Simulation summary

When the decomposition CH3CH(OH)CH2NCH2* → CH3CH(O)CH2NCH2* + H* over Ni-terminated δ-Ni2Si(100), indexed with b < a < c is calculated with harmonic transition-state theory on optB88-vdW//rev-vdW-DF2 (remark: the same calculation in rev-vdW-DF2 missed its lab check on barriers), the log10(k1/s⁻¹), forward step, T = 200 °C is 4.0, the log10(k1/s⁻¹), forward step, T = 300 °C is 5.3, the log10(k1/s⁻¹), forward step, T = 400 °C is 6.3, the base-10 logarithm of the per-site reverse rate constant in s⁻¹ at 300 °C and unit coverages is 0.5 and the log10 of the reaction probability per incident gas molecule at 300 °C is 0.0. When the reaction Ti(CH3)(Cp)* → Ti(CH3)* + (Cp)* on N/Ti-terminated TiN(100) is calculated with harmonic transition-state theory on rev-vdW-DF2 (remark: this method missed its lab check on barriers; only an estimate, as no saddle converged), the log10(k1/s⁻¹), forward step, T = 200 °C is -12.9, the log10(k1/s⁻¹), forward step, T = 300 °C is -8.3, the log10(k1/s⁻¹), forward step, T = 400 °C is -5.1 and the base-10 logarithm of the per-site reverse rate constant in s⁻¹ at 300 °C and unit coverages is 7.5. We ran harmonic transition-state theory on r2SCAN+rVV10//rev-vdW-DF2 on the reaction Mo((CH3)3CN)2(N(CH3)2)2* → Mo((CH3)3CN)2(N(CH3)2)* + N(CH3)2* on Mo/N-terminated β-Mo2N(001) (remark: the same calculation in rev-vdW-DF2 missed its lab check on barriers; the program warned about an electronic state) and found that its log10(k1/s⁻¹), forward step, T = 200 °C is 5.4, its log10(k1/s⁻¹), forward step, T = 300 °C is 6.8, its log10(k1/s⁻¹), forward step, T = 400 °C is 7.9, its base-10 logarithm of the per-site reverse rate constant in s⁻¹ at 300 °C and unit coverages is 4.8 and its log10 of the reaction probability per incident gas molecule at 300 °C is 0.0. We ran harmonic transition-state theory on r2SCAN+rVV10//rev-vdW-DF2 on the reaction C2H2* → CHC* + H* on Ru(0001) (remark: the same calculation in rev-vdW-DF2 missed its lab check on barriers) and found that its log10(k1/s⁻¹), forward step, T = 200 °C is 7.6, its log10(k1/s⁻¹), forward step, T = 300 °C is 8.6, its log10(k1/s⁻¹), forward step, T = 400 °C is 9.4, its base-10 logarithm of the per-site reverse rate constant in s⁻¹ at 300 °C and unit coverages is 6.4 and its log10 of the reaction probability per incident gas molecule at 300 °C is 0.0. We ran harmonic transition-state theory on optB88-vdW//rev-vdW-DF2 on C2H5(ads) → C2H4(ads) + H(ads) on Al-terminated γ-TiAl(110) (remark: the same calculation in rev-vdW-DF2 missed its lab check on barriers) and found that its log10(k1/s⁻¹), forward step, T = 200 °C is 2.9, its log10(k1/s⁻¹), forward step, T = 300 °C is 4.6, its log10(k1/s⁻¹), forward step, T = 400 °C is 5.7 and its base-10 logarithm of the per-site reverse rate constant in s⁻¹ at 300 °C and unit coverages is 7.9. When surface decomposition of Ti(CH3)2* to Ti(CH2)(CH3)* + H* on the Si termination of TiSi2(111) in the C54 phase is calculated with harmonic transition-state theory on rev-vdW-DF2 (remark: this method missed its lab check on barriers), the log10(k1/s⁻¹), forward step, T = 200 °C is 3.3, the log10(k1/s⁻¹), forward step, T = 300 °C is 4.7, the log10(k1/s⁻¹), forward step, T = 400 °C is 5.7 and the base-10 logarithm of the per-site reverse rate constant in s⁻¹ at 300 °C and unit coverages is 4.3. When the reaction Ti(N(CH3)2)2* → Ti(CH3NCH2)(N(CH3)2)* + H* on Si-terminated TiSi(210) (axes b < c < a) is calculated with harmonic transition-state theory on optB88-vdW//rev-vdW-DF2 (remark: the same calculation in rev-vdW-DF2 missed its lab check on barriers; the barrier may be too low, as DFT didn't follow the whole path), the log10(k1/s⁻¹), forward step, T = 200 °C is 6.7, the log10(k1/s⁻¹), forward step, T = 300 °C is 7.8, the log10(k1/s⁻¹), forward step, T = 400 °C is 8.6 and the base-10 logarithm of the per-site reverse rate constant in s⁻¹ at 300 °C and unit coverages is 7.8. When the decomposition Si2Cl6* → SiCl2SiCl3* + Cl* over Si-terminated PtSi(011), indexed with b < a < c is calculated with harmonic transition-state theory on optB88-vdW//rev-vdW-DF2 (remark: the same calculation in rev-vdW-DF2 missed its lab check on barriers), the log10(k1/s⁻¹), forward step, T = 200 °C is 7.5, the log10(k1/s⁻¹), forward step, T = 300 °C is 8.3, the log10(k1/s⁻¹), forward step, T = 400 °C is 8.9, the base-10 logarithm of the per-site reverse rate constant in s⁻¹ at 300 °C and unit coverages is -4.8 and the log10 of the reaction probability per incident gas molecule at 300 °C is -3.1.